Within rev-vdW-DF2, HCHO adsorbed on the Ru(0001) surface with 1.9 preadsorbed EtCp ligands per nm² (simulation cell of 1.59 nm² in the surface plane) (remark: this method missed its lab check on clean surfaces; the clean surface's cell may differ in width) is found to have a change in adsorbate binding energy from the clean surface (positive = weakened, negative = strengthened) of 0.00 eV.